monoclinic CrPTeS3 (C2/m) (evaluated at temperature T = 600 K) was studied in r²SCAN+rVV10, where its 50% quantile of the κ_L-weighted phonon frequency distribution equals 37 1/cm and its 90% quantile of the κ_L-weighted phonon frequency distribution equals 85 1/cm.

trigonal W3MoSe2S6 (P3m1) (evaluated at temperature T = 300 K) was studied in r²SCAN+rVV10, where its 50% quantile of the κ_L-weighted phonon frequency distribution equals 98 1/cm and its 90% quantile of the κ_L-weighted phonon frequency distribution equals 145 1/cm.

tetragonal Nb2FeNiSn2 (I-42d) (evaluated at temperature T = 300 K) was studied in DFT-r2SCAN, where its 50% quantile of the κ_L-weighted phonon frequency distribution equals 78 1/cm and its 90% quantile of the κ_L-weighted phonon frequency distribution equals 178 1/cm.

NaSnP (P63mc) (at 300 K) was studied in r²SCAN+rVV10, where its 50% quantile of the κ_L-weighted phonon frequency distribution equals 60 1/cm and its 90% quantile of the κ_L-weighted phonon frequency distribution equals 87 1/cm.

Within r²SCAN+rVV10, rhombohedral ZnInAsSe (R3m) (evaluated at temperature T = 300 K) is found to have a 50% quantile of the κ_L-weighted phonon frequency distribution of 39 1/cm and a 90% quantile of the κ_L-weighted phonon frequency distribution of 77 1/cm.

orthorhombic BiIn2IrO8 (Cmmm) (evaluated at temperature T = 600 K) was studied in DFT-r2SCAN, where its 50% quantile of the κ_L-weighted phonon frequency distribution equals 68 1/cm and its 90% quantile of the κ_L-weighted phonon frequency distribution equals 193 1/cm.

monoclinic Y2Zr2O7 (C2/m) (evaluated at temperature T = 300 K) was studied in DFT-r2SCAN, where its 50% quantile of the κ_L-weighted phonon frequency distribution equals 52 1/cm and its 90% quantile of the κ_L-weighted phonon frequency distribution equals 257 1/cm.

orthorhombic GaCrSe3 (Cmc21) (evaluated at temperature T = 600 K) was studied in r²SCAN+rVV10, where its 50% quantile of the κ_L-weighted phonon frequency distribution equals 47 1/cm and its 90% quantile of the κ_L-weighted phonon frequency distribution equals 103 1/cm.